First-principles data

According to LAK on r2SCAN geometries, an O atom (bonded to 1 Ga and 2 Zn; to 1 In, 1 Ga and 2 Zn without the defect; 3.61 Å from the defect) at interstitial H (charge -1; as a hydroxyl; nearest metals Ga at 2.3 Å, Zn at 2.5 Å, Ga at 2.7 Å, Ga at 2.8 Å and Zn at 3.0 Å) in amorphous InGaZnO4 of low density (4.75 g/cm³) (remark: such values missed their lab check; a learned potential made the glass; it may ionize in a larger cell; metals trap two of the electrons, and in HSE06 such forms are almost never as stable as charge +1; includes a lasting rearrangement of the glass) has a ¹⁷O C_Q of 2.79 MHz.